First-principles data

1. ZrCu3 (space group P6_3/mmc), (0001) surface plane, 8.4 Å film: DFT (PBEsol) work function 4.33 eV
2. TlPb5Sn2S4Se4 (space group P1), middle pair: DFT (r2SCAN) calculated widest gap near the Fermi level 0.383 eV, calculated gap between filled and empty levels 0.383 eV
3. RuRhPt2Al4 (space group P4mm), (110) surface plane, 10.9 Å film: hybrid DFT (HSE06) (remark: doubtful: it includes the strain energy of another functional's geometry) surface energy 1.68 J/m²
4. BaNi4O8 (space group R-3m), Br(Ni) defect (site 2 of 2), 1 in 8: DFT (r2SCAN) density of states within about 0.4 eV of the Fermi level 0.379 states/eV per atom, spin polarisation near the Fermi level 35.28 %, net spin moment of the cell 5.21 μB, largest spin moment on one atom 1.661 μB
5. ordered Mg2Si0.5Ge0.5Se4 (space group F-43m): CAM-B3LYP volume 22.5 Å³ per atom
6. ordered Cd0.5Hg0.5Te, Zn(Hg) defect in a sheet, 1 in 8: AM05 (remark: doubtful) electron affinity 3.47 eV
7. EuMg2Sb2 (space group P-3m1): hybrid DFT (HSE06) density of states within about 0.4 eV of the Fermi level 0.003 states/eV per atom, largest spin moment on one atom 6.998 μB
8. AgGaTe2 (space group R3m), (11-20) surface, 4.4 Å film: HISS+SOC calculated smallest direct gap 2.748 eV; vs expt.: bulk AgGaTe2 (chalcopyrite, I-42d): band gap = 1.32 eV (298 K, direct)
9. V2GaC MAX phase, Nb(V) defect, 1 in 16: HSEsol density of states within about 0.4 eV of the Fermi level 0.390 states/eV per atom
10. ScCoPdZn (space group F-43m), Sc(Zn)^× defect, 32-atom cell: DFT (r2SCAN) mean outward shift of the defect site's first shell of neighbours 0.007 Å, largest shift of a host atom 0.064 Å
11. TiTaWRu (space group P4mm): DFT (PBEsol) density of states within about 0.2 eV of the Fermi level 0.609 states/eV per atom, mean Fermi velocity 4.531 10⁵ m/s, shear modulus (Hill average) 98.88 GPa, Young's modulus (Hill average) 261.2 GPa, elastic constant C11 380.3 GPa, elastic constant C12 192.7 GPa
12. Ti3Fe2Ga (space group P4/mmm), (101) surface plane, 8.3 Å film: r2SCAN+rVV10 (remark: doubtful: it includes the strain energy of another functional's geometry) surface energy 2.65 J/m²
13. Pb2CdSe2Te (space group P-3m1), (11-20) surface, 8.6 Å film: TASK electron affinity 2.98 eV
14. ordered AlAs0.6P0.2Sb0.2 (space group Cm): DFT-LDA (remark: doubtful: it includes the strain energy of another functional's geometry) formation energy -0.41 eV per atom
15. MgAu2F8 (space group C2/m), 2D form, 2 layers: vdW-DF3-opt2 electron affinity 6.39 eV
16. MnCo4Ni8 (space group C2/m), (100) surface plane, 7.8 Å film: DFT (r2SCAN) density of states within about 0.2 eV of the Fermi level 0.945 states/eV per atom, spin polarisation near the Fermi level -70.33 %, largest spin moment on one atom 3.609 μB
17. ScAg3Zn2 (space group P6_3/mmc), (10-10) surface plane, 11.6 Å film: hybrid DFT (HSE06) calculated band gap 0.00 eV
18. K2PbSSe (space group P2_1/m), (010) surface plane, 8.6 Å film: hybrid DFT (HSE06) mean distance to the nearest neighbour 2.897 Å, distance between the film's outermost nuclei 7.673 Å, shortest distance between two atoms 2.598 Å
19. thortveitite (Sc2Si2O7) (space group C2/m), Ru(Si) defect, 1 in 8: hybrid DFT (HSE06) substitution energy 7.22 eV
20. ScVO3 (space group R-3), (11-20) surface plane, 10.3 Å film: AM05 work function 3.44 eV
21. V2TiO5 (space group Cmcm), (001) surface, 14.6 Å film: r2SCAN+D3(BJ)-ATM (remark: doubtful: it includes the strain energy of another functional's geometry) surface energy 1.35 J/m²
22. Nb2RuAl3 (space group P6_3/mmc): MACE-MPA-0 (machine-learned potential) lowest optical phonon at the zone centre (negative if imaginary) 72.85 cm⁻¹
23. ordered Ga2.5Al1.5N3As (space group P3m1), V(N)^× defect (site 3 of 6), 48-atom cell: r2SCAN+SOC density of states within about 0.4 eV of the Fermi level 0.129 states/eV per atom
24. Zr2RuGe2 (space group P4/mbm): DFT (PBEsol) bulk modulus 169 GPa